Computed values

PBEsol predicts that AgGeSb (space group P6$_3$mc) (at the lattice parameters of NaGeSb) has an electronic DOS in a window of about ±0.2 eV centered on the Fermi energy of 0.377 states/eV per atom.
HSE12 predicts that V$_2$Ga$_3$ (space group C2/m) has an electronic DOS in a window of about ±0.2 eV centered on the Fermi energy of 0.213 states/eV per atom.
PBEsol predicts that Ni5PdCu2 (space group I4/mmm) has an electronic DOS in a window of about ±0.2 eV centered on the Fermi energy of 1.171 states/eV per atom, a spin polarisation near the Fermi level of -55.26 %, an arithmetic mean of the Voigt and Reuss shear moduli of 85.20 GPa, a Hill Young's modulus E$_H$ of 224.8 GPa, an elastic modulus C$_{11}$ of 352.8 GPa and an elastic modulus C$_{12}$ of 98.64 GPa.
PBEsol predicts that Zr3NbSi4 (space group Pm) has an electronic DOS in a window of about ±0.2 eV centered on the Fermi energy of 0.406 states/eV per atom, an arithmetic mean of the Voigt and Reuss shear moduli of 102.0 GPa, a Hill Young's modulus E$_H$ of 253.0 GPa, a Hill-averaged Poisson ratio of 0.240, an aggregate compressional wave velocity V$_P$ of 7.078 km s⁻¹ and a shear sound speed (polycrystalline) of 4.139 km s⁻¹.
MS-PBEl predicts that SrAuSb (space group P-6m2) has an electronic DOS in a window of about ±0.2 eV centered on the Fermi energy of 0.268 states/eV per atom and a ⟨v$_F$⟩ of 4.246 10⁵ m/s.
r2SCAN+rVV10 predicts that hexagonal magnesium diboride (under +1.5% shear between [1-100] and [11-20]) has an electronic DOS in a window of about ±0.2 eV centered on the Fermi energy of 0.219 states/eV per atom, a ⟨v$_F$⟩ of 8.718 10⁵ m/s, an E(ε) − E(0) of 1.272 meV atom⁻¹ and a shear stress τ of 2.899 GPa.
AM05 gives C49 TiSi2 (space group Cmcm) (-1% biaxial strain in the (100) plane) an electronic DOS in a window of about ±0.2 eV centered on the Fermi energy of 0.260 states/eV per atom, an E(ε) − E(0) of 2.418 meV atom⁻¹ and an avg. in-plane stress (+ = tension) of -2.814 GPa.
HSE06 gives PbGe$_3$Si (space group Imm2) (ε_[010] = +3%, uniaxial) an electronic DOS in a window of about ±0.2 eV centered on the Fermi energy of 0.033 states/eV per atom, an E(ε) − E(0) of 7.178 meV atom⁻¹ and a uniaxial tensile stress (negative in compression) of 2.910 GPa.
r2SCAN+SOC gives ZrPt8 (space group I4/mmm) an electronic DOS in a window of about ±0.2 eV centered on the Fermi energy of 0.881 states/eV per atom.
r2SCAN gives Ti$_2$Rh (space group I4/mmm) (-3.6% (001) biaxial strain) (remark: doubtful: the average over energy may be far from the value at the Fermi level itself, and can even change the other way) an electronic DOS in a window of about ±0.2 eV centered on the Fermi energy of 0.427 states/eV per atom.
rev-vdW-DF2 gives ZrNbSe$_2$Te$_2$ (space group P2/m) an electronic DOS in a window of about ±0.2 eV centered on the Fermi energy of 0.539 states/eV per atom.
TM gives Sr$_2$CdIn$_3$ (space group Cm) an electronic DOS in a window of about ±0.2 eV centered on the Fermi energy of 0.392 states/eV per atom.
revTPSS predicts that Hf$_3$S$_5$Te (space group P3m1) has an electronic DOS in a window of about ±0.2 eV centered on the Fermi energy of 0.211 states/eV per atom.
LDA gives TiNb7 (space group P4/mmm) an electronic DOS in a window of about ±0.2 eV centered on the Fermi energy of 1.686 states/eV per atom.
LAK gives LaOsSi$_3$ (space group I4mm) (at the lattice parameters of LaFeSi$_3$) an electronic DOS in a window of about ±0.2 eV centered on the Fermi energy of 0.344 states/eV per atom.
PBEsol predicts that CaScNi$_2$Al$_4$ (space group Amm2) (at the lattice parameters of YScNi$_2$Al$_4$) has an electronic DOS in a window of about ±0.2 eV centered on the Fermi energy of 0.530 states/eV per atom.